Simulation summary

CsScSe2 [R-3m] / r2SCAN meta-GGA / E_form: -1.84 eV/atom
IrPdPt2 [P4/mmm], at the lattice parameters of CoPt2Pd / HSE06 hybrid DFT / mean Fermi speed: 3.962 10⁵ m/s
MgCd3SeTe3 [Pmm2] / r2SCAN meta-GGA / a: 4.550 Å / lattice constant b: 4.558 Å / cell length c: 12.73 Å / crystallographic density Dx: 5.179 g/cm³ / mean nearest-neighbor separation: 2.753 Å / minimum distance from Cd to its nearest neighbors: 2.702 Å
CrPt5 [P-62m] / TM (remark: not the ground state) / atomic volume: 14.8 Å³ per atom